First-principles data

CrPSe$_4$ (space group C2/m) by r²SCAN+rVV10 → volume per atom 23.5 A^3/atom